With vdW-DF3-opt2, we obtain for a sheet of WReS4 in Pmmn (1 layer) a ΔH_f of -0.64 eV per atom.

Calculations on orthorhombic MoPd₂ in Cmcm with DFT-r2SCAN yield a ΔH_f of -0.09 eV per atom.

With DFT-r2SCAN, we obtain for tetragonal CaPtGeSi₂ in I4mm a ΔH_f of -0.64 eV per atom.

Calculations on tetragonal Pt₈Ni in I4/mmm with DFT-r2SCAN yield a ΔH_f of -0.04 eV per atom.

With N12, we obtain for Tl2HSBr in P21/m (remark: doubtful: it includes the strain energy of another functional's geometry) a ΔH_f of -0.44 eV per atom.

With DFT-PBEsol, we obtain for La3Ni4In2 in C2/m a ΔH_f of -0.39 eV per atom.

Calculations on Hf2Sb in I4/mmm with DFT-r2SCAN yield a ΔH_f of -0.45 eV per atom.

With SevenNet-l3i5 (machine-learned potential), we obtain for orthorhombic BaAg₂VSe₄ in I222 a ΔH_f of -0.80 eV per atom.

With DFT-r2SCAN, we obtain for MgCu2-type LaCo₂ a ΔH_f of 0.08 eV per atom.

Calculations on monoclinic Sc₄FeBi in C2/c with DFT-HSE06 (remark: doubtful: it includes the strain energy of another functional's geometry) yield a ΔH_f of -0.21 eV per atom.

With DFT-HSE06, we obtain for WPt9In2 in P4/mmm (remark: doubtful: it includes the strain energy of another functional's geometry) a ΔH_f of -0.48 eV per atom.

With DFT-HSE06, we obtain for MgCd2ZnSe4 in P3m1 a ΔH_f of -0.94 eV per atom.

Calculations on monoclinic Al₈N₄As₃P in Cm with DFT-HSE06 (remark: doubtful: it includes the strain energy of another functional's geometry) yield a ΔH_f of -0.75 eV per atom.

With DFT-PBEsol, we obtain for triclinic ordered BaGaAlSe₂.₅S₁.₅ in P1 a ΔH_f of -1.25 eV per atom.

With vdW-DF-cx, we obtain for orthorhombic CaZnO₂ in Pnma (remark: doubtful: it includes the strain energy of another functional's geometry) a ΔH_f of -2.44 eV per atom.

With LAK, we obtain for orthorhombic ordered CdS₀.₂₅Se₀.₇₅ in Amm2 (remark: doubtful: it includes the strain energy of another functional's geometry) a ΔH_f of -0.84 eV per atom.

Calculations on hexagonal La₂LuScO₆ in P6̄m2 with DFT-HSE06 yield a ΔH_f of -3.59 eV per atom.

With DFT-PBEsol, we obtain for orthorhombic Ba₂SnO₄ in Ama2 a ΔH_f of -2.33 eV per atom.

Calculations on monoclinic Mo₄Mn₅CrFe₂ in C2/m with DFT-PBEsol yield a ΔH_f of -0.08 eV per atom.

With DFT-PBEsol, we obtain for Ta3NbIr2Al6 in P3m1 a ΔH_f of -0.58 eV per atom.

With DFT (LDA), we obtain for monoclinic CsTaAsPO₈ in Cm (remark: doubtful: it includes the strain energy of another functional's geometry) a ΔH_f of -2.40 eV per atom.

With BEEF-vdW, we obtain for tetragonal ordered Ag₂Te₀.₅Se₂.₅ in I4/m (remark: doubtful: it includes the strain energy of another functional's geometry) a ΔH_f of -0.01 eV per atom.

Calculations on monoclinic Hf₃Zr₂Ti₂N₇ in C2/m with DFT-HSE06 (remark: doubtful: it includes the strain energy of another functional's geometry) yield a ΔH_f of -1.77 eV per atom.

With DFT-r2SCAN, we obtain for monoclinic Sc₄Rh₈Zn₂InGe in C2/m a ΔH_f of -0.91 eV per atom.